crystal & system & method & remark & specific resistance added to the clean boundary's [fΩ m²] & specific resistance [fΩ m²] & mean electron reflection probability [%] & Landauer conductance per area [×10¹⁵ S/m²] \\
\hline
Si-doped Σ3 (110) twist grain boundary of bcc W & substituting for W, 4.69 solute atoms per nm² & LAK + Landauer transport & the same calculation in r2SCAN missed its lab check on pure metals' clean boundaries; the functionals differ widely on the added resistance; may not be converged & -0.27 & 1.80 & 55.7 & 0.3095 \\